PBEsol ΔSCF on r²SCAN geometries predicts that a complex of a tantalum-for-zirconium substitution and a strontium-for-zirconium substitution (TaZr–SrZr) in monoclinic ZrO2 (charge -1, atom: Sr with 7 O at 2.29 to 2.47 Å, part of the defect) (remark: such values missed their lab check, which had only other elements) has a core-level Sr 3d binding-energy shift (relative to Sr on Zr's site at charge -2) of 0.27 eV.